{"compound": "Sr2PdAuIn4", "space_group": "Amm2, No. 38", "method": "r²SCAN", "absorption cross section per unit volume of a small sphere in water from 400 to 700 nm [μm²/μm³]": 16, "absorption cross section per unit volume of a small sphere in water from 700 to 1350 nm [μm²/μm³]": 6.2}
{"compound": "Y2Mg17", "space_group": "R-3m, No. 166", "method": "r²SCAN", "absorption cross section per unit volume of a small sphere in water from 400 to 700 nm [μm²/μm³]": 9.7, "absorption cross section per unit volume of a small sphere in water from 700 to 1350 nm [μm²/μm³]": 3.0}
{"compound": "Sc2MgAg", "space_group": "Fm-3m", "method": "r²SCAN", "absorption cross section per unit volume of a small sphere in water from 400 to 700 nm [μm²/μm³]": 22, "absorption cross section per unit volume of a small sphere in water from 700 to 1350 nm [μm²/μm³]": 10}
{"compound": "Ru4RhPt4", "space_group": "I4/mmm, No. 139", "method": "r²SCAN", "absorption cross section per unit volume of a small sphere in water from 400 to 700 nm [μm²/μm³]": 6.6, "absorption cross section per unit volume of a small sphere in water from 700 to 1350 nm [μm²/μm³]": 1.5}
{"compound": "Mg3CoAl3Si2", "space_group": "P-62m, No. 189", "method": "r²SCAN", "absorption cross section per unit volume of a small sphere in water from 400 to 700 nm [μm²/μm³]": 7.6, "absorption cross section per unit volume of a small sphere in water from 700 to 1350 nm [μm²/μm³]": 2.7}
{"compound": "SrCaZn", "space_group": "I4mm", "method": "r²SCAN", "absorption cross section per unit volume of a small sphere in water from 400 to 700 nm [μm²/μm³]": 53, "absorption cross section per unit volume of a small sphere in water from 700 to 1350 nm [μm²/μm³]": 6.6}
{"compound": "Hf2Zr3NbN6", "space_group": "C2/m, No. 12", "method": "r²SCAN", "absorption cross section per unit volume of a small sphere in water from 400 to 700 nm [μm²/μm³]": 44, "absorption cross section per unit volume of a small sphere in water from 700 to 1350 nm [μm²/μm³]": 1.7}
{"compound": "AsTeSe4", "space_group": "C2/m, No. 12", "method": "r2SCAN+rVV10", "absorption cross section per unit volume of a small sphere in water from 400 to 700 nm [μm²/μm³]": 5.3, "absorption cross section per unit volume of a small sphere in water from 700 to 1350 nm [μm²/μm³]": 2.6}